DFT results

Formula	Space group	Theory	Result	measured
CoSb2-type rhodium diphosphide	-	DFT-HSE06	calculated energy band gap 0.8 eV	optical gap 1.0 eV (powder, 298 K, approximate, diffuse reflectance)
monoclinic Ba2CoTiO6	C2/m	DFT-HSE06	largest unsigned sphere-projected magnetic moment among cobalt sites 3.08 Bohr magnetons; largest unsigned sphere-projected magnetic moment among oxygen sites 0.16 Bohr magnetons	-
rhombohedral Ag2TiI6O18	R-3	DFT-r2SCAN	distance to the convex hull 1 meV per atom; cohesive energy 3.17 eV per atom; calculated density 5.58 g/cc; formation energy with SOC -0.596 eV per atom	-
Ti8MoGa2	Immm	DFT-r2SCAN	molybdenum electric field gradient (Vzz) -21.6 ×10²¹ V/m²; η of the EFG at Mo 0.18; modulus of the molybdenum nuclear quadrupole coupling e²Qq/h 11.5 MHz; highest-frequency Mo NQR line 3.43 MHz; gallium electric field gradient (Vzz) 2.11 ×10²¹ V/m²; η of the EFG at Ga 0.74	-
orthorhombic Sr2NiSi3	Pmm2	DFT-r2SCAN	enthalpy of formation -0.5 eV per atom	-
monoclinic MgSnP2O7	P21/c	r2SCAN+SOC	spin-orbit-induced spin splitting in the valence band 0.00 meV; valence-band spin-splitting constant 0.00 eV Å; energy separation of the spin-split conduction bands 0.00 meV; k-linear conduction-band spin-splitting coefficient 0.00 eV Å	-
tetragonal Fr2SeBr4Cl2	I4/mmm	r2SCAN+rVV10	modulus of the bromine nuclear quadrupole coupling e²Qq/h 359 MHz; highest-frequency Br NQR line 179 MHz; chlorine electric field gradient (Vzz) 21.7 ×10²¹ V/m²; η of the EFG at Cl 0.00; modulus of the chlorine nuclear quadrupole coupling e²Qq/h 42.9 MHz; highest-frequency Cl NQR line 21.5 MHz	-
SrCoGa2	Cmcm	DFT-r2SCAN	closest Co–Ga contact distance 2.48 angstrom; closest Sr–Co contact distance 3.16 angstrom	-
monoclinic NaBeTiTe3	P21/m	DFT-HSE06	calculated energy band gap 0.6 eV	-
PbMn2F8	I-42m	r2SCAN+U	electron occupation of the 6s subshell per lead atom 1.9; occupied Pb 6s band center relative to the valence band maximum -4.80 eV; electron occupation of the 6p subshell per lead atom 0.6; occupied Pb 6p band center relative to the valence band maximum -4.45 eV; electron occupation of the 3d subshell per manganese atom 4.7; occupied Mn 3d band center relative to the valence band maximum -3.45 eV	-
triclinic KOs2O6	P-1	DFT-r2SCAN	DOS(EF) (with SOC) 0.30 per eV per atom; atomisation energy per atom including spin-orbit effects 5.06 eV per atom	-
orthorhombic Ca3GaN3	Cmcm	DFT-r2SCAN	electron occupation of the 4s subshell per gallium atom 0.9; occupied Ga 4s band center relative to the valence band maximum -7.55 eV; electron occupation of the 4p subshell per gallium atom 1.3; occupied Ga 4p band center relative to the valence band maximum -2.63 eV; electron occupation of the 2p subshell per nitrogen atom 4.6; occupied N 2p band center relative to the valence band maximum -1.60 eV	-
tetragonal Mg30CoTiO32	P4/mmm	DFT-HSE06	largest unsigned sphere-projected magnetic moment among cobalt sites 1.87 Bohr magnetons; largest unsigned sphere-projected magnetic moment among titanium sites 0.68 Bohr magnetons	-
orthorhombic BaAg4Ge2	Cmmm	DFT-r2SCAN	real part of the dielectric constant at a wavelength of 633 nm -3.0; imaginary part of the relative permittivity at 633 nm 12	-
tetragonal Sc2MgZrC	P4/mmm	DFT-r2SCAN	Im ε_inter at ħω = 3 eV 12; Im ε_inter at ħω = 5 eV 6.9	-
orthorhombic tin dioxide	Pbcn	r2SCAN shifted to the HSE06 gap	n∞ 1.94; high-frequency dielectric constant 3.78; refractive index at 589 nm 1.99; Δn(λ → ∞) 0.049; birefringence at a wavelength of 589 nm 0.045; Abbe coefficient 29	SnO2 (P42/mnm): refractive index 2.1, electronic permittivity 4.1 (approximate value); SnO2 (cassiterite, P42/mnm): size of the birefringence 0.1 (single crystal, at 589 nm)